Computed values

formula & space group & system & functional & remark & result \\
\hline
Sr5Bi2OTe & P4/mmm & on the lattice of Sr5Bi2OSe & PBEsol+D3(BJ) & doubtful: the result may owe much to the strain of another method's geometry & calculated minimum vertical band gap 0.740 eV \\
orthorhombic Ba2 Bi1 O9 Sc1 Zr2 & Cmmm & - & DFT-r2SCAN & - & average electron effective mass 0.67 m₀ \\